According to r2SCAN+rVV10//rev-vdW-DF2, the Al(CH₃)₃F/Mo(110) adsorption system (remark: the same calculation in rev-vdW-DF2 missed its lab check; some starts fell apart, so it may be short-lived) has an E_f (vs. Al(s), CH₄(g), HF(g), H₂(g)) of -1.23 eV.